DFT results

Compound & Space group & Method & Remark & Alloy formation enthalpy from the Cm parent compounds Ga$_6$Al$_2$As$_7$Sb and Ga$_6$In$_2$As$_7$Sb [meV/atom] \\
\hline
Ga$_6$AlInAs$_7$Sb & #8 & r2SCANh & doubtful: it includes the strain energy of another functional's geometry & 2.264 \\